At the PBEsol ΔSCF on HSE06 geometries level, a Hf atom (bonded to 6 O at 2.06 to 2.23 Å; 1.9 Å from the defect's centre; 1.5 Å into the monoclinic HfO2 from the interface) at an O vacancy (charge +1; spin moment 1 μB; 0.7 Å into the monoclinic HfO2 from the interface) in a stack of m-HfO₂(001) on a-SiO₂ (remark: atoms' shifts narrowly missed their lab check; one small model of the interface; the frozen core made Hf's shifts 21% too large in test molecules) shows an initial-state contribution to the Hf 4f core-level shift relative to the same atom without the defect of 0.82 eV and a core-hole screening contribution to the Hf 4f shift with respect to the same atom in the absence of the defect of -0.37 eV.